Computed values

Si2CN4 (space group Aea2), Nb on C's site
functional: DD-RSH-CAM
remark: the carriers may be the host's own; a charge may not be stable; a further charge may be stable; this method missed its lab check
lowest stable charge state q: -5 e

amorphous La2Si2O7, reaction La-O + HCl → La-Cl + H-O of one molecule with one La-O bond, at one 2.51 Å bond picked as typical, with the attacked La bonded to 7 O, and the leaving O to 1 Si and 2 La at angles of 97° and 136° to the bond
functional: r2SCAN on r2SCAN+rVV10 geometries
remark: the same calculation in r2SCAN+rVV10 missed its lab check on reaction energies; a learned potential made the glass; other bonds change too; the search is unsure in glasses with a metal; the molecule falls apart with no barrier; the attacked bond doesn't fully break; includes a lasting rearrangement of the glass
overall reaction energy from the free gas molecule and guest-free glass to the product (negative if downhill): 0.50 eV

first saddle point for oxidation of the Si-Si bond of Si(SiH3)F2-SiH3, a cluster model of silicon, by H2O2 in water, 2 further explicit waters, etchant at 1 mol/L, multistep oxidation; at this point: Si-O forms and H transfer
functional: B3LYP-D4/C-PCM
length of the Si–Si bond to the leaving group: 2.361 Å
absolute value of the imaginary frequency: 352 cm^-1
Si···O distance for the bond being formed: 1.936 Å
angle of the bond being formed to the leaving-group bond: 87 °

gaseous CuH(acac), name: (acetylacetonato)hydridocopper
functional: binary-encounter-Bethe (BEB) theory on G0W0 levels//ωB97X-D3(BJ)
remark: not checked against measurements
Maxwellian EII rate coefficient at kT_e = 2 eV: 4.1e-16 m³/s
Maxwellian EII rate coefficient at kT_e = 3 eV: 3.2e-15 m³/s
Maxwellian EII rate coefficient at kT_e = 5 eV: 2.1e-14 m³/s
Maxwellian EII rate coefficient at kT_e = 10 eV: 1.1e-13 m³/s

titanium (space group P6_3/mmc, No. 194), iron hopping between interstitial positions
functional: RPBE on r2SCAN geometries
remark: the same calculation in r2SCAN missed its lab check
E_saddle,max − E_sub: 0.87 eV

niobium(IV) carbide (space group Fm-3m, No. 225), scandium diffusion by exchange with a vacancy, Nb-site substitutional–vacancy pair, vacancy also on the Nb site
functional: r2SCAN
remark: this method missed its lab check
extrinsic diffusion activation energy (fixed vacancy concentration): 5.12 eV

wurtzite aluminium nitride, substitutional titanium on the aluminum site, charge 0, spin 1/2, about Cs symmetry, nucleus: Al with 4 N at 1.88 to 1.90 Å, 3.03 Å from the atom with the most spin, mean of 2 alike
functional: DD-PBE0 on HSE06 geometries
²⁷Al CQ: -1.80 MHz
∫(ρ↑ − ρ↓) dV over the atom's Voronoi cell: 0.004 electrons

HCOOH* → HCO* + OH* step on acac-precovered Rh(211) (1.7 acac nm⁻²), 1.78 nm² cell, acac: acetylacetonate
functional: optB88-vdW//rev-vdW-DF2
remark: the same calculation in rev-vdW-DF2 missed its lab check on clean surfaces' barriers; any barrier to entering the layer is left out
transition-state energy relative to the gas-phase reactant: -0.52 eV

CaMgSi2O6 glass, one H2 molecule, guest stationary in the most stable position of one cell, its centre 2.56 Å from the nearest atom of the empty glass, nearest guest–host pair H–O at 2.37 Å
functional: r2SCAN+rVV10
remark: a learned potential made the glass
highest harmonic frequency of the guest (host atoms fixed): 4320 cm^-1
2nd highest harmonic eigenfrequency of the guest with the glass immobilised: 610 cm^-1
3rd largest harmonic wavenumber of the guest species with the host immobilized: 490 cm^-1
4th highest guest harmonic frequency in the frozen-host approximation: 430 cm^-1
5th highest guest harmonic frequency in the frozen-host approximation: 380 cm^-1
6th highest guest harmonic frequency in the frozen-host approximation: 280 cm^-1

amorphous GaZnO_x (Ga/Zn = 5/1), O atom (bonded to 2 Ga and 1 Zn; 3.86 Å from the defect) at an O vacancy holding two H (charge 0; as two H on metals; the missing O was bonded to 3 Ga; nearest metals Ga at 1.8 Å, Ga at 2.1 Å, Ga at 2.2 Å, Ga at 3.1 Å and Zn at 3.4 Å)
functional: r2SCAN
remark: such values missed their lab check; a learned potential made the glass
electric quadrupole coupling constant C_Q of the O-17 nucleus: 5.88 MHz
EFG tensor asymmetry: 0.55

yttrium- and hydrogen-doped tetragonal Hf0.5Zr0.5O2 (space group P42/nmc) with Y on 6.25% of the cation sites and H on 3.12% of the anion sites, unstressed, disorder represented by a single Hf15Zr15Y2O62H2 quasirandom cell
functional: r2SCAN+rVV10
effective number of nearest neighbors of O: 3.4
average bond length of O: 2.153 Å
effective number of nearest neighbors of H: 2.8
average bond length of H: 2.122 Å

amorphous InGaO_x (In/Ga = 1/2), O atom (neighbours Ga at 1.87 Å (which has 4 O), In at 2.11 Å (5 O), In at 2.19 Å (6 O); 2.53 Å from the defect) at an O vacancy (charge +2; the missing O was bonded to 3 Ga; nearest metals Ga at 1.9 Å, Ga at 2.2 Å, Ga at 2.6 Å, In at 2.8 Å and Ga at 3.1 Å)
functional: r2SCAN with half a core hole
remark: such values missed their lab check; a learned potential made the glass; includes a lasting rearrangement of the glass
change in oxygen K-edge X-ray absorption onset energy from that of the same atom without the defect: 0.00 eV
shift in the center of gravity of the O K-edge absorption relative to the same atom without the defect: -0.31 eV

GeSe2 glass, one HCl molecule, at one cell's bottleneck, in a ring of 10 Ge and 10 Se atoms, centred 2.49 Å from the nearest atom of the undisturbed glass, closest contact H to Se 2.03 Å, at the transition state
functional: r2SCAN+rVV10
remark: a learned potential made the glass
q_Bader(molecule): -0.10 e
intramolecular bond distance: 1.348 Å
largest shift in position of a host atom: 0.60 Å
glass-network distortion energy ΔE_dist: 0.40 eV

zirconium(III) nitride (space group Fm-3m, No. 225), uniaxial strain ⊥ (111), zero transverse strain
functional: r2SCAN
frequency of the softest non-translational phonon mode in a small supercell under 15% tensile strain (negative values denote imaginary modes): 1.14 THz

ruthenium oxide (space group P4_2/mnm, No. 136), helium interstitial defect, most favorable site, He coordination: 6 O + 2 Ru, reference state: He(g)
functional: RPBE on rescaled r2SCAN geometries
remark: not checked against measurements; run without spin, though r2SCAN would give the crystal moments
heat of solution without zero-point correction: 2.32 eV
solution energy with zero-point vibrational energy (ZPVE) evaluated at the r2SCAN level: 2.43 eV

N vacancy with 2 H atoms added near the interface between Al2O3 and Al0.25Ga0.75N(0001), 1.5 Å deep in Al0.25Ga0.75N, interface 1, Ga-face (0001) Al0.25Ga0.75N/Al2O3
functional: r2SCAN
remark: one site in one model; a metastable level in HSE06; the passivant doesn't stay bonded at the defect; the defect moves or rebonds away from this site; an unsure charge correction; its depth differs with its charge; the same calculation in HSE06 missed its lab check
Fermi level position above the Al0.25Ga0.75N VBM where the stable charge state changes between +5 and +4: 1.18 eV
Fermi level position above the Al0.25Ga0.75N VBM where the stable charge state changes between +4 and +3: 0.90 eV